- Na4HgI4 in I4/m: r2SCAN+rVV10 distance to the next valence band 0.00 eV
- O$_{24}$P$_{6}$SbTa$_{3}$ in R3, No. 146: DFT (r2SCAN) elastic constant (C15) 2.8 GPa
- C$_{7}$H$_{15}$NO$_{5}$ in P2$_{1}$, No. 4: r2SCAN+rVV10 shifted to the HSE06 gap onset of direct absorption at 1 per μm 6.98 eV, computed onset above band gap 0.27 eV, onset of direct absorption at 10 per μm 7.81 eV, direct absorption at 589 nm 0.00 per μm, efficiency of an ideal solar cell 0.5 μm thick by direct absorption 0.0 %
- HfZr2Rh3 in Immm: DFT (r2SCAN) formation energy -0.91 eV/atom
- La$_{3}$Si$_{4}$Zn$_{4}$ in Immm, No. 71: DFT (r2SCAN) wavelength (dip in reflectance) 680 nm, reflectance (dip in reflectance) 47 %
- AgAu$_{4}$Cu$_{2}$ in Pbam, No. 55: DFT (r2SCAN) unscreened plasma energy of free electrons 7.05 eV, least unscreened plasma energy over polarisations 6.38 eV, plasmonic quality −ε1/ε2 at 633 nm 1.1, sunlight absorbed by an opaque piece 26 %, daylight through a 10 nm film 39 %, width of hyperbolic range 0.00 eV
- Rb2CeO3 in C2/m: DFT (r2SCAN) distance to the next valence band 0.04 eV
- Ba$_{4}$Ge$_{2}$Se$_{3}$Te$_{5}$ in P1, No. 1: r2SCAN+rVV10 gap slope with pressure -61.1 meV/GPa, computed gap slope with log volume 1.75 eV, computed least direct gap slope with log volume 1.75 eV, hydrostatic bulk modulus 28.7 GPa